Calculated properties

r²SCAN+U predicts that monoclinic Co₃Al₃Cr₂O₁₂ (space group P2₁) has a shear modulus of 76.6 GPa and a Young's modulus of 204 GPa. r²SCAN gives LiPdF4 (space group I41md) a density of 4.44 g/cm³, an energy above competing phases of 22 meV/atom and a cohesive energy of 3.58 eV/atom.